Calculated properties

crystal & space group & theory & hole mass (along a) [m_e] & hole mass (along c) [m_e] & hole mass (along b) [m_e] \\
\hline
Cu2SiSeS2 & Imm2 & r2SCAN & 0.37 & 1.3 & 15 \\